Simulation summary

LDA gives Li7TaO6 [R3] (remark: doubtful: the differences between the cells may be largely numerical noise or rounding) a directionally averaged hole effective mass (harmonic mean) of 1.166 m_0.
mBJ gives chalcopyrite AgAlTe2 ((100) in-plane biaxial strain of +3%, no out-of-plane cell relaxation) a theoretical VBM–CBM gap of 1.82 eV. In experiments on unstrained AgAlTe2 (chalcopyrite, I-42d), the band gap is 2.27 eV (300 K).